Calculations on one Mg atom on free-standing monolayer h-BN with a 21.8° tilt boundary of pentagons and heptagons, with N-N bonds (where it lands from above) with r2SCAN+rVV10 (remark: this method missed its lab check) yield a height above the sheet's mid-plane of 3.41 Å.
With r2SCAN+rVV10, we obtain for isolated Al atom on substrate-free 1H-MoS2 single layer with a same-side S vacancy pair on nearest-neighbour sites of the upper face (where the adatom comes to rest after approaching the upper face) (remark: this method missed its lab check) a height above the sheet's mid-plane of 2.04 Å.
With r2SCAN+rVV10, we obtain for single Rh atom on freestanding 1H-MoTe2 monolayer with one Te vacancy in the top Te layer (landing site for approach from below) (remark: this method missed its lab check) a height above the sheet's mid-plane of -2.90 Å.
Calculations on single Sn atom on freestanding 1H-WS2 monolayer with one S vacancy in the top S layer (landing site for approach from below) with r2SCAN+rVV10 (remark: this method missed its lab check) yield a height above the sheet's mid-plane of -3.70 Å.
With r2SCAN+rVV10, we obtain for single Sn atom on freestanding 1H-WSe2 monolayer with one Se vacancy in the top Se layer (transition state for permeation through the layer) a height above the sheet's mid-plane of -1.02 Å, a Bader charge of Sn of 0.51 e, a Hirshfeld moment of Sn of 0.02 μB, a net spin moment of 0 μB, a shortest Sn-Se distance of 2.38 Å and a shortest Sn-W distance of 2.44 Å.
Calculations on one Ta atom on unsupported 1T-PtSe2 monolayer with one missing Pt atom (transition state for permeation through the layer) with r2SCAN+rVV10 yield a height above the sheet's mid-plane of -0.20 Å, a Bader charge of Ta of 1.74 e, a Hirshfeld moment of Ta of 0.31 μB, a net spin moment of 1 μB, a shortest Ta-Se distance of 2.42 Å and a shortest Ta-Pt distance of 3.00 Å.
With r2SCAN+rVV10, we obtain for single V atom on Se-deficient freestanding monolayer InSe, one Se atom removed from the top surface (at the lowest-energy site) a height above the sheet's mid-plane of -0.10 Å, a Bader charge of V of 0.66 e, a Hirshfeld moment of V of 2.62 μB, a net spin moment of 3 μB, a shortest V-Se distance of 2.64 Å and a shortest V-In distance of 2.66 Å.
With r2SCAN+rVV10, we obtain for one Mn atom on a freestanding ML h-BN membrane with a single N-site vacancy (V_N) (landing site for approach from below) (remark: this method missed its lab check) a height above the sheet's mid-plane of -1.52 Å.
With r2SCAN+rVV10, we obtain for isolated Rh atom on substrate-free 1H-WS2 single layer with a same-side S vacancy pair on nearest-neighbour sites of the upper face (transition state for permeation through the layer) a height above the sheet's mid-plane of 0.19 Å, a Bader charge of Rh of -0.23 e, a Hirshfeld moment of Rh of 0.16 μB, a net spin moment of 1 μB, a shortest Rh-S distance of 2.25 Å and a shortest Rh-W distance of 2.34 Å.
With r2SCAN+rVV10, we obtain for lone cobalt atom on a free-standing one-layer 1T-ZrS2 membrane with one missing S atom in the top face (where the adatom comes to rest after approaching the upper face) (remark: this method missed its lab check) a height above the sheet's mid-plane of 1.79 Å.
With r2SCAN+rVV10, we obtain for single Ti atom on Se-deficient freestanding monolayer GaSe, one Se atom removed from the top surface (at the lowest-energy site) (remark: a lower state that displaces an atom of the sheet isn't counted) a height above the sheet's mid-plane of 0.08 Å, a Bader charge of Ti of 1.18 e, a Hirshfeld moment of Ti of 0.00 μB, a net spin moment of 0 μB, a shortest Ti-Ga distance of 2.49 Å and a shortest Ti-Se distance of 2.73 Å.
Calculations on one Hf atom on free-standing monolayer 1H-MoS2 with O in place of one S of the upper face (at the transition state for passing through) with r2SCAN+rVV10 yield a height above the sheet's mid-plane of 0.55 Å, a Bader charge of Hf of 1.94 e, a Hirshfeld moment of Hf of 0.00 μB, a net spin moment of 0 μB, a shortest Hf-O distance of 1.93 Å and a shortest Hf-S distance of 2.45 Å.
Calculations on one Rh atom on free-standing monolayer 1H-MoS2 with one S vacancy in the upper face, at 4% biaxial tension (at the transition state for passing through) with r2SCAN+rVV10 yield a height above the sheet's mid-plane of -0.96 Å, a Bader charge of Rh of -0.05 e, a Hirshfeld moment of Rh of 0.03 μB, a net spin moment of 1 μB, a shortest Rh-S distance of 2.21 Å and a shortest Rh-Mo distance of 2.32 Å.
Calculations on one In atom on free-standing monolayer 1H-MoTe2 with one Te vacancy in the upper face (at the transition state for passing through) with r2SCAN+rVV10 yield a height above the sheet's mid-plane of -1.55 Å, a Bader charge of In of 0.32 e, a Hirshfeld moment of In of 0.01 μB, a net spin moment of 1 μB, a shortest In-Mo distance of 2.56 Å and a shortest In-Te distance of 2.59 Å.
With r2SCAN+rVV10, we obtain for single Cu atom on freestanding 1H-WS2 monolayer with one S vacancy in the top S layer (transition state for permeation through the layer) a height above the sheet's mid-plane of -0.25 Å, a Bader charge of Cu of 0.09 e, a Hirshfeld moment of Cu of 0.14 μB, a net spin moment of 1 μB, a shortest Cu-S distance of 2.17 Å and a shortest Cu-W distance of 2.36 Å.
Calculations on one K atom on unsupported 1T-PtSe2 monolayer with one missing Pt atom (landing site for approach from below) with r2SCAN+rVV10 (remark: this method missed its lab check) yield a height above the sheet's mid-plane of -2.73 Å.